Calculated properties

- α-cristobalite SiO2(101) with 4.9 single silanols per nm², band of the antisymmetric C-H stretch of CH3 bonded to Si (6 modes per cell) at the reacting site before the step O-SiMe3* + Si2Cl6 → O-Si(SiCl3)Cl2* + SiMe3Cl (earlier: SiMe3(NMe2) binds at O-H and loses NMe2 as HNMe2; SiCl3 = trichlorosilyl), 1.6 nm² cell: PBEsol (remark: not checked against measurements) IR intensity per cell with the field normal to the surface 7.8 km/mol
- Si(110) covered with hydrogen except at the reacting site, band of the bend of H bonded to two Si (one mode per cell) at the reacting site after the step SiH2Cl* → SiH* + HCl(g) (at two bonded surface atoms (Ge-SiH2Cl and Ge-H)), in-plane cell area of 1.3 nm²: r2SCAN+rVV10 (remark: not checked against measurements; the product may have lower forms) IR intensity per cell with the field normal to the surface 2.3 km/mol
- β-Si3N4(0001) with 6.0 NH2/nm² and 6.0 NH/nm², band of the wag of NH2 bonded to Hf and Si (the lower in wavenumber of 2 such; one mode per cell) at the reacting site after the step N-HfCl2(NH2)* + NH3 → N-HfCl(NH2)2* + HCl (earlier: HfCl4 binds at N-H and loses Cl as HCl, then NH3 replaces the grafted group's Cl with NH2, releasing HCl), in-plane cell area of 1.5 nm²: r2SCAN+rVV10 (remark: not checked against measurements; the product may have lower forms) IR intensity per cell with the field normal to the surface 26 km/mol